{"formula": "rocksalt table salt", "case": "under biaxial strain of -1.5% in the (001) plane", "xc": "SevenNet-0+D3(BJ) (machine-learned potential)", "energy relative to the unstrained cell [meV/atom]": 2.237, "mean in-plane stress, positive in tension [GPa]": -1.147}
{"formula": "VZrCSi", "sg": "P4/mmm", "xc": "MACE-MPA-0 (machine-learned potential)", "elastic constant C44 [GPa]": 30.38, "Poisson's ratio (Hill average)": 0.278, "longitudinal speed of sound in a polycrystal [km/s]": 6.210, "transverse speed of sound in a polycrystal [km/s]": 3.442, "elastic Debye temperature [K]": 474.4}
{"formula": "AlB2-type MgB2", "sg": "P6/mmm", "xc": "DFT-PBEsol", "elastic Debye temperature [K]": 1058, "lab value": "Debye temperature 750 K (AlB2 type, calorimetric, specific heat)"}
{"formula": "MgBe", "sg": "Pmma", "xc": "DFT-PBE", "volume [Å³ per atom]": 14.8}
{"formula": "Pt", "sg": "Fm-3m", "case": "+3% biaxial strain in the (001) plane, other dimensions held", "xc": "DFT (LDA)", "resistivity times mean free path, ρλ (in the basal plane) [10⁻¹⁶ Ω m²]": 3.663, "resistivity times mean free path, ρλ (along c) [10⁻¹⁶ Ω m²]": 3.555}
{"formula": "NiCuAl", "sg": "Imm2", "xc": "DFT-PBEsol", "bulk modulus [GPa]": 165}
{"formula": "HfCu2In", "sg": "Fm-3m", "xc": "DFT-r2SCAN", "density of states within about 0.2 eV of the Fermi level [states/eV per atom]": 0.295, "mean Fermi velocity [10⁵ m/s]": 7.888}
{"formula": "MoAu", "sg": "Pm-3m", "xc": "DFT-PBEsol", "density [g/cm³]": 14.97, "mean distance to the nearest neighbour [Å]": 2.764, "mean distance from Mo to its 8 nearest neighbours [Å]": 2.764, "mean distance from Au to its 8 nearest neighbours [Å]": 2.764}